According to r2SCAN, an O atom (bonded to 3 In; 3.15 Å from the defect) at an O vacancy (charge 0; the missing O was bonded to 2 In and 1 Ga; nearest metals Ga at 1.1 Å, In at 2.0 Å, In at 3.0 Å, Zn at 3.2 Å and In at 3.6 Å) in a-InGaZnO₄ (cooling rate 270 K/ps) (remark: such values missed their lab check; a learned potential made the glass; includes a lasting rearrangement of the glass) has a ¹⁷O C_Q of 5.87 MHz and an asymmetry parameter of the nuclear quadrupole interaction of 0.63.